Calculated properties

crystal  system  method  remark  desorption energy of the etch product [eV]
six-coordinated surface site of ScF₃(100)  reaction Sc(OCH3)2* + F* → Sc vacancy + ScF(OCH3)2(g) at a top Sc atom (originally bonded to 6 F), 1.62 nm² cell  ωB97M-V//r2SCAN+rVV10  not checked against measurements; includes a rearrangement of the surface; the vacancy's form may be peculiar to r2SCAN+rVV10  4.83